Crystal, Space group, System, Method, Remark, Result
CaAgI2Br, #5, -, r²SCAN, -, density 4.700 g/cm3; mean distance to the closest neighbouring atom 2.821 angstrom; a 14.54 angstrom; cell parameter along the b axis 11.11 angstrom; unit-cell parameter c 4.214 angstrom; angle β between the conventional lattice vectors a and c 90.71 degrees
HfNbCSn, #187, keeping the VNbCSn lattice, GGA-PBEsol, -, DOS within ~0.2 eV of E_F 0.513 states/eV per atom
AgGa2PTe2, #119, -, rMGGAC, doubtful, m_e* 0.15 mₑ
Ir2NiGa, #123, -, GGA-PBEsol, -, elastic Debye temperature θ_D 339.3 K
Ca4BiTe2Br, #139, 0.5 GPa, LDA, -, theoretical smallest valence-to-conduction band gap at the same k-point 0.710 eV
Mo2PtPd3, Pmm2, -, HSE12s, -, cell volume per atom 14.6 Å^3/atom
D022 TaPd3, -, under uniaxial strain of +3.6% in the [100] direction, PET-MAD-S 1.6 (machine-learned potential), -, frequency of the lowest Γ-point optical mode (negative values denote imaginary frequencies) 108.5 cm⁻¹
TaWC, #8, -, PET-OMat-S (machine-learned potential), -, E_f -0.34 eV atom⁻¹
Ir2Si, Fm-3m, -, LDA, -, DOS within ~0.2 eV of E_F 0.799 states/eV per atom; Fermi-surface average of v_F 6.731 10⁵ m/s; modulus of rigidity (Hill average) 76.99 GPa; modulus of elasticity (Hill average) 212.1 GPa; C11 494.0 GPa; C12 186.1 GPa
HfZr2SSe5, #156, -, GGA-PBEsol, doubtful: the gap is so narrow that the bands may be inverted, m_e* 0.43 mₑ
CuHg2InSe4, I-42m, -, N12, -, E_f -0.28 eV atom⁻¹
CaCuO2, #123, under uniaxial strain of -2% in the [100] direction, r²SCAN, -, frequency of the lowest Γ-point optical mode (negative values denote imaginary frequencies) 125.4 cm⁻¹